Computed values

| Compound | Space group | Case | Functional | Result |
|---|---|---|---|---|
| CaZr5N6 | C2/m | (010) surface, 4.9 Å film | LDA | work function Φ 3.03 eV |
| HfZr3Sb2P2 | P3m1 | (11-20) surface, 3.8 Å film | PBEsol | mean nearest-neighbour distance 2.588 Å; film thickness (nucleus to nucleus) 3.280 Å; closest atom–atom distance 2.491 Å |